| compound | symmetry | case | theory | remark | energy of substitution [eV] |
|---|---|---|---|---|---|
| KGeTe₃ | No. 2 | substitutional Ba on the K site, 1 in 6 | r²SCAN+SOC | doubtful: it includes the strain energy of another functional's geometry | -1.38 |
| CdGa4Sb4Se | Cm | S substituting for Sb (site 2 of 4), 1 in 12 | hybrid DFT (HSE06) | - | 0.43 |
| ε-titanium monoxide | - | substitutional Pd on the Ti site (6-fold site), 1 in 18 | DFT (r2SCAN) | - | 5.57 |
| orthorhombic perovskite YGaO₃ | - | substitutional Ge on the O site (4-fold site), 1 in 24 | DFT-PBEsol | - | 9.32 |
| In₄Al₂P₅As | No. 25 | substitutional Ga on the Al site (site 1 of 2), 1 in 4 | DFT-PBEsol | - | 0.40 |
| inverse perovskite Sr₃SnO | - | substitutional S on the Sn site, 1 in 8 | DFT-PBEsol | doubtful | 0.08 |
| PuPd5Al2 | C2/m | Sc substituting for Pu, 1 in 4 | DFT-PBEsol | - | -1.13 |
| scandium osmium germanide ScOsGe | No. 189 | substitutional As on the Ge site (next to 6 Os and 3 Sc), 1 in 9 | DFT (r2SCAN) | - | 0.13 |
| gamma-Ba₄Ta₂O₉ | No. 176 | substitutional Ge on the Ta site, 1 in 4 | DFT-PBEsol | - | 6.61 |
| WTi₂C₂Si | No. 194 | substitutional Bi on the Si site, 1 in 8 | r²SCAN+SOC | doubtful: it includes the strain energy of another functional's geometry | 1.62 |
| SnPtS₃Se | No. 8 | substitutional P on the Se site (next to 3 Sn), 1 in 6 | r²SCAN+D3(BJ)-ATM+SOC | doubtful: it includes the strain energy of another functional's geometry | 2.08 |
| Pb2SSe | Pmmm | Sb substituting for Se (site 2 of 2), 1 in 6 | r²SCAN+SOC | - | 1.82 |